Relaxed structures from a DFT study of N on O's site near the interface of amorphous HfO2 on amorphous InGaZn4O7

They can include metastable forms and reference structures, such as a clean host or a free molecule. Learned potentials proposed many of the starting structures, and made any amorphous part.

A periodic cell (Ga11Hf40In11NO156Zn44, charge +2, net moment 1 μB), relaxed in r2SCAN:
263
Lattice="11 0 0 0 11 0 0 0 26.5684" pbc="T T T"
O 1.342 0.289 0.086
O 4.289 8.694 0.214
O 0.109 6.887 0.297
O 2.988 6.393 0.732
O 7.086 8.912 0.741
Zn 5.514 1.822 0.866
In 1.321 2.169 1.033
Zn 7.347 6.959 1.014
O 9.902 9.18 0.964
O 6.194 5.423 1.281
O 5.056 0.029 1.397
Zn 0.371 10.329 1.503
O 1.196 4.21 1.578
Zn 2.946 8.204 1.674
Zn 4.469 5.825 2.013
Zn 10.338 7.36 1.981
O 10.801 1.247 2.234
In 8.279 9.8 2.186
O 1.928 9.62 2.337
O 5.475 2.955 2.414
Zn 3.429 10.848 2.353
O 2.651 1.648 2.591
Zn 6.934 4.142 2.614
O 8.555 6.978 2.564
O 8.852 3.772 2.804
O 7.912 0.76 2.93
Ga 9.251 2.015 3.027
O 4.207 7.504 3.014
Zn 1.493 4.973 3.278
O 3.494 5.17 3.622
O 0.193 6.444 3.589
In 3.834 3.037 3.675
Zn 1.028 1.728 3.828
Zn 5.434 8.628 3.801
O 7.069 9.487 3.879
O 10.168 9.175 4.002
Zn 6.166 0.371 4.138
In 9 5.587 4.098
O 4.298 10.345 4.148
O 1.799 3.378 4.523
O 7.008 4.871 4.516
O 10.095 1.79 4.737
Ga 3.53 6.765 4.742
Ga 0.412 7.942 4.687
O 2.232 8.224 4.765
Zn 10.309 10.877 4.918
O 5.171 2.015 4.981
Zn 8.382 8.823 5.125
O 1.417 0.2 5.17
Ga 2.848 9.923 5.178
Zn 6.444 3.356 5.497
O 5.119 7.449 5.57
O 8.295 7.042 5.705
O 10.111 4.915 5.815
Zn 1.112 4.607 5.926
Zn 6.529 6.112 6.071
Zn 9.659 3.046 6.217
O 2.503 5.98 6.247
O 8.998 10.312 6.278
O 6.163 10.839 6.303
O 0.121 7.847 6.524
Zn 4.785 1.209 6.7
Ga 1.297 1.376 6.652
O 7.84 2.424 6.756
Zn 5.418 9.032 6.764
O 5.425 4.54 6.867
O 3.401 9.464 6.932
Ga 7.767 0.511 6.982
O 0.566 3.011 7.004
In 9.536 6.506 7.338
O 2.966 1.125 7.393
Zn 2.033 7.657 7.503
Zn 10.474 9.504 7.512
Zn 3.772 5.221 7.567
O 0.122 0.379 7.674
O 7.715 5.471 8.012
O 6.401 8.33 8.309
O 5.304 2.001 8.45
In 6.644 3.64 8.419
Ga 2.705 10.464 8.46
O 10.778 5.573 8.74
O 1.38 9.149 8.719
O 7.736 0.29 8.782
Zn 0.714 3.888 8.788
O 3.485 6.923 8.811
O 9.463 8.344 8.775
O 2.672 4.144 8.906
Zn 3.393 2.344 9.157
Ga 0.253 0.957 9.428
Zn 4.673 8.361 9.41
Zn 5.765 0.557 9.644
In 6.784 6.462 9.583
O 4.216 10.247 9.596
O 2.062 0.787 9.8
O 10.679 2.619 9.82
In 7.77 9.352 9.774
O 5.355 4.928 9.991
Zn 8.277 1.388 10.425
O 7.381 3.152 10.417
In 3.305 5.55 10.449
In 10.989 8.97 10.372
O 10.129 10.895 10.367
Ga 10.312 5.959 10.453
O 6.084 8.016 10.813
O 8.463 6.163 10.871
O 4.107 2.111 11.004
O 0.603 7.12 11.059
O 6.931 10.992 11.102
Zn 5.585 3.392 11.341
In 3.324 0.018 11.507
O 8.964 8.891 11.496
Zn 8.438 4.314 11.62
O 10.432 4.593 11.714
Zn 10.775 2.669 11.768
O 1.581 9.813 11.884
O 2.292 4.627 12.057
O 3.731 6.921 12.079
Zn 2.104 7.992 12.176
Zn 9.378 10.673 12.216
O 9.087 1.648 12.273
Zn 2.764 2.705 12.358
Zn 8.292 7.422 12.53
Ga 5.188 7.993 12.506
O 4.692 9.762 12.557
O 1.035 1.862 12.945
Zn 6.345 10.825 12.928
Zn 0.574 5.503 13.047
O 5.139 4.055 13.132
O 3.716 0.98 13.427
O 6.529 7.079 13.397
O 8.173 4.164 13.544
Zn 3.493 5.172 13.582
Zn 1.012 10.926 13.66
O 6.526 1.66 13.752
Ga 8.248 2.329 13.816
O 1.373 7.179 13.76
O 10.184 10.035 13.846
Zn 6.467 5.137 13.944
O 9.536 6.727 13.867
Zn 10.73 8.193 14.295
O 7.117 9.628 14.265
O 2.956 3.256 14.369
Hf 4.795 2.281 14.649
O 10.919 4.332 14.614
Zn 4.047 10.306 14.58
O 4.48 8.28 14.74
Hf 1.134 2.764 14.944
O 2.139 9.79 14.851
O 9.27 1.581 15.147
Hf 9.264 5.322 15.308
Hf 8.7 10.376 15.333
O 3.089 5.816 15.385
Hf 2.545 7.772 15.401
Hf 6.469 7.898 15.498
O 0.94 0.944 15.581
O 7.235 5.957 15.581
O 4.729 0.747 15.998
O 5.097 3.836 15.998
O 0.611 7.992 16.134
O 8.428 8.407 16.099
O 8.166 3.838 16.206
O 7.505 0.498 16.531
O 10.22 10.063 16.563
O 1.815 3.394 16.781
Hf 1.272 10.358 16.826
O 5.327 6.61 16.985
O 5.834 9.149 17.003
Hf 8.705 2.124 17.143
Hf 3.376 4.701 17.065
O 9.776 6.09 17.111
O 2.844 8.86 17.172
Hf 6.548 4.771 17.313
Hf 10.069 8.113 17.425
Hf 5.796 0.102 17.637
O 1.911 0.776 18.048
O 10.208 3.561 17.999
Hf 4.411 8 18.142
O 7.176 2.87 18.249
O 2.926 6.292 18.245
O 10.095 1.096 18.266
Hf 0.886 2.383 18.458
O 4.851 4.303 18.473
O 0.241 9.523 18.612
O 7.617 5.915 18.711
O 8.704 8.732 18.889
O 7.396 0.275 19
O 4.675 9.944 18.971
Hf 9.515 5.157 19.093
O 5.029 1.559 19.233
O 2.283 3.847 19.213
O 0.297 6.988 19.261
Hf 9.31 10.671 19.511
O 5.572 7.444 19.764
Hf 1.815 5.762 19.999
Hf 4.134 3.305 20.076
Hf 7.108 2.025 20.197
Hf 7.609 7.654 20.153
O 8.536 3.715 20.301
Hf 1.015 8.856 20.301
O 0.592 2.077 20.477
O 2.327 10.419 20.491
Hf 4.284 0.049 20.561
O 10.926 4.748 20.584
O 2.725 7.687 20.554
O 8.869 1.191 20.773
O 8.983 6.458 20.828
O 3.618 5.174 21.041
O 10.804 10.439 21.032
O 5.88 3.465 21.098
O 3.249 1.737 21.255
O 8.299 9.583 21.301
Hf 9.925 2.801 21.433
O 6.102 0.602 21.47
Hf 4.644 7.46 21.569
Hf 1.458 0.753 21.799
O 4.694 9.472 21.84
O 10.9 8.093 21.957
O 6.693 7.948 22.063
O 1.425 6.006 22.212
Hf 10.246 5.971 22.338
Hf 6.624 10.011 22.573
O 5.576 5.927 22.689
O 10.645 1.313 22.826
O 7.95 2.642 22.757
Hf 9.773 9.991 22.827
Hf 6.618 4.146 22.904
O 1.666 9.812 22.899
O 10.386 4.021 23.018
Hf 3.277 5.062 23.066
O 2.149 3.487 23.335
O 8.223 5.609 23.291
O 3.506 7.262 23.319
Hf 1.495 7.811 23.324
O 8.138 0.006 23.577
O 4.734 3.646 23.603
O 8.739 8.421 23.848
O 1.853 1.154 23.898
O 4.697 0.658 24.018
Hf 7.026 7.191 24.046
O 10.902 6.847 24.217
Hf 0.302 2.77 24.351
O 6.088 9.046 24.432
Hf 3.506 2.355 24.618
Hf 7.999 1.722 24.685
O 10.787 9.737 24.681
O 2.557 5.618 24.934
O 7.24 3.717 25.025
Hf 1.802 10.438 24.968
N 4.053 0.157 25.103
Zn 8.87 4.898 25.164
O 2.124 8.442 25.188
O 5.581 6.329 25.296
O 9.78 1.876 25.353
O 10.642 4.384 25.576
Hf 3.79 7.217 25.559
Hf 9.927 8.063 25.573
O 1.819 3.029 25.801
O 8.31 6.759 25.798
O 6.822 0.843 26.06
Zn 5.763 4.487 26.144
O 4.554 2.978 26.202
Hf 5.742 10.044 26.324
Hf 1.218 5.261 26.445

A periodic cell (Ga11Hf40In11NO156Zn44, charge +3), relaxed in r2SCAN:
263
Lattice="11 0 0 0 11 0 0 0 26.5684" pbc="T T T"
O 1.268 0.368 0.109
O 0.099 6.886 0.276
O 4.426 8.559 0.271
O 2.96 6.382 0.723
O 4.579 0.154 0.804
Zn 5.53 1.835 0.772
O 7.064 8.929 0.907
O 9.899 9.136 0.982
In 1.225 2.221 1.063
Zn 7.319 6.957 1.053
O 6.176 5.408 1.301
Zn 0.318 10.351 1.512
O 1.131 4.25 1.585
Zn 2.954 8.209 1.658
Zn 4.448 5.834 2.012
Zn 10.37 7.321 1.98
Zn 3.345 10.887 2.242
O 10.749 1.238 2.26
O 1.89 9.6 2.285
O 5.499 2.818 2.401
In 8.368 9.665 2.36
O 2.599 1.678 2.578
Zn 6.895 4.089 2.618
O 8.568 6.996 2.572
O 8.816 3.743 2.815
O 7.893 0.684 2.999
O 4.172 7.497 3.022
Ga 9.194 1.983 3.065
Zn 1.497 4.976 3.291
O 3.504 5.148 3.617
O 0.201 6.459 3.59
In 3.833 3.013 3.659
Zn 0.993 1.749 3.842
Zn 5.421 8.607 3.789
O 10.124 9.199 4.013
O 7.048 9.439 3.978
O 4.291 10.385 3.993
In 8.968 5.578 4.099
Zn 6.193 0.363 4.218
O 1.789 3.387 4.526
O 6.967 4.874 4.492
Ga 3.506 6.77 4.745
Ga 0.4 7.965 4.678
O 10.075 1.794 4.76
O 2.222 8.256 4.763
O 5.151 2.033 4.999
Zn 10.302 10.887 4.957
Ga 2.873 9.961 5.11
O 1.422 0.22 5.155
Zn 8.338 8.826 5.269
Zn 6.428 3.373 5.516
O 5.091 7.459 5.569
O 8.27 7.017 5.72
O 10.097 4.921 5.803
Zn 1.096 4.613 5.926
Zn 6.497 6.12 6.059
Zn 9.65 3.058 6.234
O 2.486 5.99 6.241
O 8.995 10.329 6.318
O 6.161 10.866 6.303
O 0.098 7.854 6.508
Ga 1.3 1.396 6.645
Zn 4.774 1.233 6.721
O 7.83 2.444 6.763
Zn 5.413 9.043 6.766
O 5.429 4.565 6.879
O 3.443 9.557 6.87
Ga 7.761 0.541 6.999
O 0.554 3.024 7.006
In 9.532 6.497 7.343
O 2.959 1.173 7.404
Zn 1.998 7.633 7.507
Zn 10.495 9.509 7.526
Zn 3.767 5.232 7.564
O 0.135 0.388 7.665
O 7.738 5.455 8.038
O 6.415 8.336 8.291
In 6.644 3.65 8.435
Ga 2.717 10.48 8.431
O 5.309 2.012 8.463
O 10.805 5.59 8.733
O 1.398 9.152 8.686
O 7.733 0.303 8.793
Zn 0.721 3.894 8.792
O 3.484 6.933 8.796
O 9.474 8.344 8.774
O 2.677 4.156 8.904
Zn 3.391 2.354 9.165
Ga 0.262 0.962 9.422
Zn 4.682 8.364 9.39
In 6.798 6.466 9.583
O 4.222 10.249 9.577
Zn 5.766 0.561 9.654
O 2.068 0.779 9.798
O 10.691 2.623 9.821
In 7.784 9.359 9.771
O 5.36 4.937 9.994
Zn 8.276 1.396 10.433
O 7.385 3.159 10.431
In 3.309 5.558 10.443
Ga 10.328 5.967 10.448
In 0.008 8.975 10.367
O 10.139 10.892 10.353
O 6.094 8.026 10.795
O 8.479 6.171 10.872
O 4.112 2.109 11.007
O 0.629 7.125 11.041
O 6.938 10.991 11.107
Zn 5.589 3.396 11.342
In 3.33 0.016 11.498
O 8.978 8.895 11.493
Zn 8.454 4.322 11.618
O 10.448 4.599 11.709
Zn 10.791 2.674 11.767
O 1.587 9.814 11.879
O 2.305 4.628 12.057
O 3.744 6.921 12.076
Zn 2.12 7.995 12.167
Zn 9.391 10.676 12.206
O 9.105 1.65 12.267
Zn 2.777 2.707 12.361
Zn 8.304 7.426 12.524
Ga 5.203 7.995 12.482
O 4.694 9.758 12.55
Zn 6.348 10.822 12.927
O 1.047 1.864 12.954
Zn 0.596 5.501 13.039
O 5.153 4.053 13.134
O 3.73 0.976 13.429
O 6.536 7.087 13.389
O 8.19 4.167 13.544
Zn 3.513 5.175 13.572
O 1.38 7.185 13.749
Zn 1.018 10.932 13.655
O 6.539 1.656 13.751
Ga 8.257 2.329 13.803
O 10.192 10.044 13.844
Zn 6.482 5.143 13.931
O 9.545 6.733 13.861
Zn 10.739 8.2 14.278
O 7.114 9.633 14.274
O 2.976 3.258 14.373
Hf 4.81 2.274 14.646
O 10.936 4.338 14.614
Zn 4.057 10.307 14.579
O 4.485 8.292 14.754
Hf 1.151 2.772 14.942
O 2.141 9.806 14.85
O 9.265 1.577 15.141
Hf 9.276 5.325 15.294
Hf 8.705 10.38 15.328
O 3.102 5.823 15.373
Hf 2.55 7.777 15.385
Hf 6.476 7.9 15.489
O 0.937 0.965 15.608
O 7.244 5.958 15.572
O 4.75 0.748 16.007
O 5.119 3.836 15.994
O 0.618 7.998 16.122
O 8.436 8.405 16.089
O 8.183 3.845 16.211
O 7.529 0.487 16.565
O 10.223 10.067 16.56
O 1.841 3.394 16.785
Hf 1.277 10.357 16.818
Hf 3.398 4.704 17.043
O 5.333 6.597 16.982
O 5.846 9.142 17.013
Hf 8.728 2.128 17.132
O 9.785 6.087 17.105
O 2.845 8.856 17.168
Hf 6.559 4.764 17.295
Hf 10.072 8.112 17.405
Hf 5.809 0.092 17.644
O 10.232 3.557 17.999
O 1.932 0.752 18.068
Hf 4.413 8 18.125
O 7.194 2.855 18.248
O 2.931 6.281 18.235
O 10.106 1.096 18.27
Hf 0.912 2.368 18.445
O 4.864 4.295 18.468
O 0.251 9.515 18.599
O 7.633 5.916 18.71
O 8.712 8.723 18.878
O 7.386 0.25 19.042
O 4.676 9.937 18.986
Hf 9.544 5.152 19.08
O 2.293 3.83 19.225
O 5.043 1.552 19.253
O 0.304 6.977 19.256
Hf 9.32 10.667 19.503
O 5.568 7.431 19.746
Hf 1.831 5.759 19.974
Hf 4.149 3.3 20.063
Hf 7.614 7.602 20.093
Hf 7.13 2.026 20.195
O 8.552 3.713 20.3
Hf 1.024 8.855 20.28
O 0.622 2.068 20.476
O 2.737 7.693 20.544
Hf 4.311 0.044 20.578
O 10.943 4.742 20.583
O 2.357 10.398 20.568
O 8.89 1.192 20.777
O 8.995 6.444 20.825
O 3.629 5.179 21.018
O 10.821 10.444 21.009
O 5.895 3.462 21.095
O 3.279 1.73 21.293
O 8.358 9.575 21.295
Hf 9.954 2.8 21.414
O 6.117 0.607 21.524
Hf 4.661 7.479 21.549
Hf 1.484 0.771 21.814
O 10.917 8.078 21.938
O 4.733 9.481 21.878
O 6.718 7.925 22.018
O 1.437 6.014 22.205
Hf 10.252 5.972 22.326
Hf 6.73 9.986 22.519
O 5.569 5.923 22.67
O 10.705 1.349 22.844
O 7.948 2.623 22.772
Hf 9.847 9.929 22.813
Hf 6.617 4.124 22.899
O 10.372 4.03 23.008
Hf 3.281 5.106 23.023
O 1.471 9.848 22.956
O 2.118 3.529 23.328
O 8.212 5.576 23.291
O 3.512 7.276 23.305
Hf 1.501 7.806 23.326
O 4.704 3.647 23.568
O 8.199 10.975 23.579
O 8.768 8.349 23.788
O 1.94 1.154 23.981
Hf 7.032 7.158 23.995
O 10.932 6.86 24.221
O 4.556 0.67 24.416
Hf 0.277 2.808 24.352
O 6.173 9.056 24.413
Hf 3.418 2.517 24.642
Hf 8.018 1.689 24.682
O 10.677 9.747 24.777
O 2.558 5.617 24.915
O 7.222 3.685 25.032
Hf 1.631 10.442 25.015
N 4.017 10.781 25.148
Zn 8.829 4.884 25.178
O 2.166 8.49 25.184
O 5.577 6.319 25.254
O 9.788 1.883 25.361
O 10.609 4.409 25.567
Hf 3.792 7.203 25.563
Hf 9.888 8.032 25.592
O 1.78 3.097 25.823
O 8.261 6.763 25.81
O 6.848 0.805 26.083
Zn 5.782 4.521 26.141
O 4.527 3.058 26.195
Hf 5.832 9.947 26.279
Hf 1.212 5.273 26.434

A periodic cell (Ga11Hf40In11NO156Zn44, charge +1), relaxed in r2SCAN:
263
Lattice="11 0 0 0 11 0 0 0 26.5684" pbc="T T T"
O 1.395 0.294 0.009
O 0.159 6.866 0.274
O 4.232 8.779 0.307
Zn 5.516 1.857 0.746
O 3.026 6.443 0.75
O 7.063 8.915 0.804
O 9.941 9.157 0.912
In 1.435 2.165 0.995
Zn 7.347 6.96 0.983
O 6.197 5.401 1.306
Zn 0.381 10.358 1.389
O 1.29 4.21 1.562
O 5.186 0.094 1.657
Zn 2.899 8.216 1.731
Zn 10.356 7.298 1.926
Zn 4.507 5.935 2.026
O 10.908 1.289 2.188
In 8.36 9.648 2.264
O 1.893 9.667 2.326
Zn 3.415 10.847 2.434
O 5.644 2.732 2.486
O 8.562 7.026 2.549
O 2.725 1.685 2.587
Zn 6.965 4.123 2.592
O 8.062 0.749 2.698
O 8.893 3.803 2.754
Ga 9.333 2.043 2.918
O 4.222 7.575 3.066
Zn 1.508 4.975 3.269
Zn 6.158 0.804 3.364
O 3.538 5.182 3.6
O 0.163 6.418 3.575
In 3.876 3.071 3.684
Zn 1.062 1.728 3.817
Zn 5.369 8.822 3.881
O 7.046 9.608 3.894
O 10.089 9.174 3.984
In 8.988 5.601 4.087
O 4.173 10.393 4.246
O 1.815 3.394 4.509
O 7.011 4.838 4.497
O 10.075 1.803 4.674
Ga 3.519 6.786 4.744
Ga 0.332 7.934 4.671
O 2.156 8.194 4.714
O 5.197 1.999 4.943
Zn 10.225 10.89 4.887
O 1.324 0.185 5.162
Zn 8.243 8.851 5.181
Ga 2.734 9.887 5.206
Zn 6.457 3.329 5.516
O 5.088 7.439 5.605
O 8.257 7.042 5.701
O 10.082 4.908 5.81
Zn 1.087 4.597 5.917
Zn 6.501 6.095 6.049
Zn 9.628 3.025 6.179
O 2.484 5.973 6.234
O 8.959 10.318 6.284
O 0.07 7.844 6.511
Zn 4.741 1.121 6.597
O 6.066 10.732 6.625
Ga 1.254 1.343 6.657
O 7.82 2.392 6.753
Zn 5.337 8.962 6.836
O 5.414 4.541 6.85
O 3.276 9.361 6.947
Ga 7.702 0.48 7.005
O 0.535 2.99 6.979
O 2.938 1.062 7.35
In 9.502 6.491 7.342
Zn 2.003 7.647 7.503
Zn 10.425 9.492 7.521
Zn 3.755 5.215 7.558
O 0.094 0.354 7.693
O 7.715 5.428 8.031
O 5.271 1.989 8.404
In 6.61 3.619 8.418
O 6.385 8.248 8.356
Ga 2.662 10.421 8.461
O 10.779 5.571 8.736
O 1.328 9.114 8.745
O 7.802 0.283 8.815
Zn 0.702 3.873 8.766
O 3.455 6.897 8.825
O 9.431 8.322 8.787
O 2.66 4.117 8.881
Zn 3.39 2.312 9.125
Ga 0.242 0.938 9.441
Zn 5.761 0.492 9.514
Zn 4.65 8.313 9.467
In 6.77 6.432 9.599
O 4.192 10.205 9.577
O 2.06 0.765 9.779
O 10.691 2.61 9.816
In 7.737 9.326 9.796
O 5.331 4.902 9.983
O 7.351 3.143 10.425
In 3.285 5.516 10.448
In 10.966 8.941 10.391
O 10.16 10.873 10.413
Zn 8.208 1.367 10.459
Ga 10.3 5.933 10.452
O 8.455 6.153 10.879
O 6.06 7.979 10.856
O 4.064 2.111 10.996
O 0.569 7.098 11.102
O 6.846 10.972 11.07
Zn 5.556 3.362 11.34
In 3.341 0.007 11.491
O 8.936 8.89 11.514
Zn 8.416 4.3 11.619
O 10.41 4.57 11.714
Zn 10.747 2.65 11.762
O 1.601 9.796 11.891
O 2.261 4.613 12.05
O 3.72 6.888 12.092
Zn 2.102 7.975 12.198
Zn 9.4 10.663 12.234
O 9.056 1.625 12.271
Zn 2.723 2.688 12.345
Zn 8.288 7.407 12.545
Ga 5.169 7.966 12.555
O 4.677 9.743 12.573
O 1.004 1.841 12.94
Zn 6.343 10.8 12.917
O 5.121 4.038 13.13
Zn 0.54 5.504 13.051
O 3.688 0.964 13.418
O 6.536 7.054 13.416
O 8.159 4.146 13.538
Zn 3.467 5.155 13.576
O 6.513 1.643 13.746
Zn 1.043 10.894 13.653
Ga 8.234 2.315 13.827
O 1.384 7.158 13.788
Zn 6.456 5.114 13.944
O 9.554 6.7 13.862
O 10.205 10.005 13.85
Zn 10.744 8.167 14.319
O 7.12 9.617 14.26
O 2.926 3.237 14.353
Hf 4.773 2.262 14.632
O 10.903 4.31 14.614
Zn 4.056 10.287 14.575
O 4.492 8.241 14.723
Hf 1.113 2.736 14.937
O 2.162 9.758 14.864
O 9.284 1.555 15.131
Hf 9.261 5.308 15.321
Hf 8.71 10.351 15.323
O 3.088 5.787 15.39
Hf 2.566 7.748 15.436
Hf 6.473 7.87 15.518
O 0.956 0.904 15.559
O 7.234 5.925 15.583
O 4.739 0.722 15.98
O 5.056 3.797 15.987
O 8.449 8.379 16.071
O 8.172 3.797 16.178
O 0.632 8 16.161
O 7.528 0.473 16.531
O 10.226 10.056 16.568
O 1.795 3.368 16.775
Hf 1.279 10.343 16.827
O 5.338 6.617 16.991
O 5.842 9.142 17
Hf 8.722 2.102 17.137
Hf 3.364 4.663 17.062
O 9.799 6.089 17.108
O 2.872 8.848 17.193
Hf 6.553 4.73 17.308
Hf 10.069 8.108 17.436
Hf 5.816 0.094 17.626
O 1.902 0.779 18.035
O 10.202 3.562 18
O 7.182 2.821 18.233
O 2.943 6.279 18.227
Hf 4.434 7.983 18.181
O 10.106 1.102 18.281
Hf 0.876 2.383 18.474
O 4.848 4.291 18.462
O 7.617 5.776 18.645
O 0.21 9.537 18.642
O 8.668 8.729 18.839
O 7.406 0.251 19.015
O 4.684 9.95 18.955
Hf 9.48 5.153 19.091
O 5.034 1.573 19.207
O 2.288 3.861 19.205
O 0.333 7.017 19.269
Hf 9.333 10.647 19.529
O 5.662 7.523 19.819
Hf 1.839 5.777 19.99
Hf 4.149 3.327 20.084
Hf 7.118 2.005 20.191
O 8.541 3.694 20.309
Hf 7.659 7.859 20.317
Hf 1.038 8.863 20.308
O 2.315 10.451 20.435
Hf 4.254 0.085 20.505
O 0.591 2.092 20.492
O 2.791 7.707 20.481
O 10.922 4.779 20.592
O 8.873 1.17 20.803
O 8.949 6.492 20.824
O 3.649 5.188 21.044
O 5.908 3.478 21.087
O 10.851 10.454 21.078
O 3.24 1.765 21.225
O 8.441 9.536 21.231
O 6.056 0.642 21.471
Hf 9.928 2.801 21.455
Hf 4.649 7.531 21.584
Hf 1.459 0.741 21.806
O 4.55 9.545 21.856
O 10.932 8.095 21.951
O 1.467 6.046 22.204
O 6.616 8.225 22.207
Hf 10.277 5.987 22.311
O 5.687 6.017 22.651
O 10.651 1.315 22.848
O 7.981 2.669 22.773
Hf 9.676 10.042 22.831
Hf 6.664 4.193 22.869
O 1.835 9.814 22.889
Hf 6.219 10.241 22.89
O 10.425 4.029 23.026
Hf 3.283 5.088 23.074
O 2.192 3.512 23.333
O 8.26 5.653 23.295
O 3.525 7.296 23.326
Hf 1.485 7.859 23.353
O 8.031 0.032 23.584
O 4.792 3.702 23.59
O 1.909 1.182 23.862
O 8.718 8.461 23.893
O 4.837 0.617 23.953
Hf 7.039 7.242 24.045
O 10.904 6.814 24.203
Hf 0.346 2.759 24.351
O 10.856 9.655 24.544
Hf 3.616 2.325 24.585
O 5.965 9.036 24.628
Hf 8.001 1.764 24.706
Hf 2.06 10.467 24.932
O 7.28 3.758 25.023
O 2.638 5.652 24.959
Zn 8.94 4.939 25.148
N 4.083 0.208 25.211
O 2.133 8.44 25.217
O 9.79 1.883 25.343
O 5.608 6.367 25.314
Hf 9.979 8.087 25.54
O 10.698 4.365 25.587
Hf 3.828 7.294 25.582
O 1.899 3.025 25.765
O 8.34 6.773 25.806
O 6.825 0.875 26.097
Zn 5.795 4.549 26.102
O 4.562 3.07 26.205
Hf 1.281 5.256 26.43
Hf 5.713 10.096 26.452
